First-principles data

r2SCAN+rVV10 predicts that the reaction As-As + H2 → As-H + H-As of one molecule with one As-As bond in As₂Se₃ in non-crystalline form (at one 2.51 Å bond picked for a low transition state and as typical, with the attacked As bonded to 1 Se and 2 As, and the leaving As to 2 Se and 1 As at angles of 89° and 107° to the bond, in the product) (remark: a learned potential made the glass) has a partial charge of the attacked arsenic from Bader analysis of 0.43 e, a net Bader charge on the departing As of 0.60 e, a net atomic charge of the molecule's attacking H from Bader analysis of -0.22 e and a net atomic charge of the transferred H from Bader analysis of -0.22 e.